DFT results

| crystal | symmetry | case | method | remark | result |
|---|---|---|---|---|---|
| cubic barium zirconate | - | missing zirconium atom, in the growth regime where the defect forms most readily | r²SCAN with HSE06 band edges | - | ΔEf(q = +1) with the Fermi energy at the VBM 4.77 eV; ΔEf(q = 0) with the Fermi energy at the VBM 6.07 eV; ΔEf(q = -1) with the Fermi energy at the VBM 7.75 eV; ΔEf(q = -2) with the Fermi energy at the VBM 9.77 eV; ΔEf(q = -4) with the Fermi energy at the VBM 11.69 eV |
| O3 Pb1 Rb2 | Pnma | missing oxygen atom, Wyckoff 8d, x = 0.01, y = 0.12, z = 0.73, optimal growth conditions for forming this defect | r²SCAN with HSE06 band edges | further charges may be stable | ΔEf(q = +2) with the Fermi energy at the VBM -1.90 eV; ΔEf(q = +1) with the Fermi energy at the VBM -0.57 eV; ΔEf(q = 0) with the Fermi energy at the VBM 1.02 eV |
| HgGa4As4Se | R3m | Mn on Ga's site, site 3a at 0 0 0.8, in the growth that favours it most | r²SCAN+rVV10 with HSE06 band edges | - | ΔEf(q = 0) with the Fermi energy at the VBM 1.36 eV; ΔEf(q = -1) with the Fermi energy at the VBM 1.47 eV |
| Zn2Sn2AsP3 | C2 | Al on Sn's site, in the growth that favours it most | r²SCAN with HSE06 band edges | - | ΔEf(q = 0) with the Fermi energy at the VBM 0.73 eV; ΔEf(q = -1) with the Fermi energy at the VBM 0.75 eV |
| Cd4 S1 Se1 Te2 | I4̄2m | samarium substitutional on cadmium, in the growth regime where the defect forms most readily | r²SCAN+rVV10 with HSE06 band edges | - | ΔEf(q = +1) with the Fermi energy at the VBM 0.52 eV; ΔEf(q = 0) with the Fermi energy at the VBM 1.88 eV |
| S4 Sr1 Y2 | Pnma | lithium substitutional on strontium, in the growth regime where the defect forms most readily | r²SCAN with HSE06 band edges | further charges may be stable | ΔEf(q = +1) with the Fermi energy at the VBM 1.21 eV; ΔEf(q = -1) with the Fermi energy at the VBM 1.79 eV |
| P1 Ru1 Se1 | P2₁/c | missing selenium atom, in the growth regime where the defect forms most readily | r²SCAN with HSE06 band edges | - | ΔEf(q = -2) with the Fermi energy at the VBM 4.47 eV |
| CrO3 | Ama2 | P on Cr's site, in equilibrium with the phases into which the crystal would decompose | r²SCAN+rVV10 with HSE06 band edges | - | ΔEf(q = +3) with the Fermi energy at the VBM -1.06 eV; ΔEf(q = +1) with the Fermi energy at the VBM 0.35 eV; ΔEf(q = 0) with the Fermi energy at the VBM 1.58 eV; ΔEf(q = -1) with the Fermi energy at the VBM 3.85 eV |